Simulation summary

r2SCAN+DMFT at 600 K with a fixed double counting, paramagnetic predicts that Ca2LuY2Co5C5 (Pmmm) has a calculated paramagnetic-phase band gap from dynamical mean-field theory of 0.0 eV.

r2SCAN+rVV10 predicts that xenon dibromide (I4/mmm) has a ΔH_f of 0.03 eV/atom.

r2SCAN meta-GGA predicts that KTi(CN2)2 (P-3m1) has a K_0 of 77 GPa.

r2SCAN meta-GGA predicts that CoIr (P6_3/mmc) has a mass per unit volume of 16.13 g cm⁻³, an energy relative to competing phases of 27 meV per atom, a cohesive energy of the solid of 5.90 eV/atom and a density of states at the Fermi energy of 0.84 per eV per atom.